Computed values

The (In_{Hf}–Si_{Hf}) defect complex in monoclinic HfO2 (charge 0, spin 1/2, about C1 symmetry, nucleus: Si with 5 O at 1.67 to 1.84 Å, part of the defect, 1.73 Å from the atom with the most spin) was studied in DD-PBE0 on HSE06 geometries (remark: a lower, rearranged state exists; the isotropic part lacks core polarization), where its isotropic ²⁹Si hyperfine parameter A_iso equals 19.9 MHz and its ²⁹Si dipolar hyperfine coupling T (A∥ = a_iso + 2T) equals -0.48 MHz.

An In atom (neighbours O at 2.13, 2.14, 2.19 and 2.26 Å; nearest metal Zn at 2.84 Å; 2.88 Å from the defect) with the most spin in its sphere at an O vacancy holding one H (charge 0; as H on metal; the missing O was bonded to 2 In and 1 Ga; nearest metals Ga at 2.0 Å, In at 2.3 Å, In at 2.9 Å, Ga at 3.0 Å and In at 3.5 Å) in a-InGaZnO4 (low density, 5.24 g/cc) was studied in DFT (r2SCAN) (remark: not checked against measurements; a learned potential made the glass; it may ionize in a larger cell; this method's Ga and In couplings were 30 to 70% too small in two measured radicals; the isotropic part lacks core polarization; this form is never the stable one in HSE06), where its Fermi contact term for ¹¹⁵In equals 4462 MHz, its principal value of A(¹¹⁵In) with the smallest magnitude equals 4383 MHz, its intermediate-magnitude principal value of the ¹¹⁵In hyperfine tensor equals 4391 MHz and its ¹¹⁵In hyperfine interaction along the principal axis of strongest coupling equals 4612 MHz.

Within r²SCAN+rVV10//rev-vdW-DF2, the dissociation of adsorbed Si2H6 into adsorbed SiH3SiH2 and H on Si-precovered Ru(10-15) (5.9 Si atoms per nm²) (1.35 nm² cell) (remark: the same calculation in rev-vdW-DF2 missed its lab check on clean surfaces' barriers; an adsorbate has partly split) is found to have an ETS − E(separately adsorbed products) of 1.24 eV.

Within hybrid DFT (HSE06), F on O's site next to N on O's site in monoclinic ZrO2 [P21/c] (charge +1, spin 1/2, on the O site with 3 Zr at a mean 2.09 Å and the O site with 3 Zr at a mean 2.09 Å, about C1 symmetry, nucleus: O with 3 Zr at 2.05 to 2.19 Å, 2.8 Å from the atom with the most spin) (remark: this charge is never the stable one) is found to have a p-orbital spin population in the atom's PAW sphere of 0.025 electrons.

Within r²SCAN+rVV10, a single Ga atom adsorbed on Cu(100) (remark: this method missed its lab check on barriers) is found to have a lowest hopping diffusion barrier of 0.465 eV and an exchange diffusion barrier with a surface atom of 0.797 eV.

An O atom (bonded to 1 In and 2 Ga; 2.72 Å from the defect) at an O vacancy with one H 3.4 Å away (charge -1; as H on metal; the missing O was bonded to 3 In and 1 Zn; the metals nearest to the vacant site are Ga at 1.6 Å, In at 1.7 Å, In at 2.4 Å, Zn at 3.0 Å and In at 3.6 Å) in amorphous 2:1:1 indium-gallium-zinc oxide was studied in DFT (r2SCAN) (remark: not checked against measurements; a learned potential made the glass; metals trap two of the electrons, and in HSE06 such forms are almost never as stable as charge +1; without the cell's charged background, about 0.2 eV higher per unit of positive charge; with the core hole its sign may differ), where its initial-state O 1s binding energy relative to the average for oxygen in the defect-free film equals -0.08 eV and its initial-state O 1s core-level shift (CLS) from the same atom's binding energy in the pristine structure equals 0.03 eV.

Within optB88-vdW//rev-vdW-DF2, the reaction CoCl2* + Al* → AlCl* + CoCl* on Al/Co-terminated CoAl(110) precovered with 14.3 Al per nm² (0.91 nm² cell) (remark: the same calculation in rev-vdW-DF2 missed its lab check on clean surfaces' barriers; an adsorbed state may be short-lived; it may split as it lands; the barrier may be too low, as DFT didn't follow the whole path; DFT didn't follow the whole path; the top lies below the separated reactants or products) is found to have an E_act vs. separately adsorbed reactants of -0.02 eV.

HfO2:Li (Pca2₁, 6.25% cation-site substitution, 4.69% of O sites vacant for charge balance) (stress-free, one quasi-random Hf30Li2O61 cell, uniform polarization reversal with oxygen crossing the cation planes, through Pbcm) was studied in r²SCAN+rVV10 (remark: not checked against measurements), where its ΔEsw (switching barrier) equals 175.9 meV per formula unit, its energy of the polarization-reversed state with respect to the starting state, for a fixed dopant arrangement equals 24.5 meV per formula unit and its c-axis spontaneous polarization, half the polarization change on switching equals 69.7 μC/cm².

The reaction O-H* + O-Mn(EtCp)* → (O)2Mn* + EtCpH (later ligand exchange; following O-H* + Mn(EtCp)2 → O-Mn(EtCp)* + EtCpH; the grafted Mn is bonded to one O and one OH of the surface) on amorphous SiO2 with an areal OH density of 4.1 groups/nm² (1.45 nm² cell) was studied in r²SCAN+rVV10 (remark: one patch of a glass that a learned potential made; the reference surface isn't in its lowest form), where its zero-point-energy correction to the energy barrier from the initial state of the path equals -0.12 eV.

The reaction Si2Cl6(g) → Si2Cl5* + Cl* (dissociative adsorption) at the two atoms of one dimer (bare Ge and bare Ge) on otherwise H-covered Ge(001)-2×1 (2.56 nm² cell) was studied in transition-state theory on rev-vdW-DF2//r²SCAN+rVV10 (remark: r2SCAN+rVV10 missed its lab check on barriers; a barrierless path may exist), where its base-10 logarithm of the per-site rate (s⁻¹, per free site) of barrier crossing from the gas at 1 Torr and 300 °C equals -0.2, its base-10 logarithm of the per-site rate (s⁻¹, per free site) of barrier crossing from the gas at 1 Torr and 400 °C equals -0.1, its base-10 logarithm of the per-site rate (s⁻¹, per free site) of barrier crossing from the gas at 1 Torr and 500 °C equals 0.0, its log10(k/s⁻¹) from the adsorbed state at 300 °C equals 8.2, its log10(k/s⁻¹) from the adsorbed state at 400 °C equals 8.8 and its log10(k/s⁻¹) from the adsorbed state at 500 °C equals 9.2.

a free pair of neutral vanadium and zirconium atoms (lowest electronic state found, head-on collision, by centre-of-mass energy) was studied in scalar-relativistic CCSD(T) (remark: not checked against measurements; less sure, as one determinant describes the pair poorly), where its internuclear separation at closest approach for E = 1 eV equals 1.633 angstrom, its internuclear separation at closest approach for E = 3 eV equals 1.565 angstrom, its internuclear separation at closest approach for E = 10 eV equals 1.427 angstrom and its internuclear separation at closest approach for E = 300 eV equals 0.802 angstrom.

Within r²SCAN+rVV10, the band of the antisymmetric Si-N stretch of NH bonded to two Si (3 modes per cell) at the reacting site before the step N-H* + HfI4 → N-HfI3* + HI on β-Si3N4(0001) surface terminated with 6.0 NH2 and 6.0 NH per nm² (1.5 nm² cell) is found to have a d_avg of the bonds involved in the stretching mode of 1.709 angstrom and a Cartesian harmonic force constant k coupling the two atoms along their bond of 20.4 eV/Å².